DFT results

Within DFT-r2SCAN, a Sb dopant on a Zn site in cubic ordered ZnSe$_{0.25}$S$_{0.75}$ in P$\bar{4}$3m, No. 215 (an ordered alloy) is found to have a shortest Sb–S bond length, q = +2 of 2.53 angstrom, a displacement of Sb from the lattice site in charge state +2 of 0.03 angstrom, a shortest Sb–S bond length, q = -1 of 2.66 angstrom and a displacement of Sb from the lattice site in charge state -1 of 0.76 angstrom.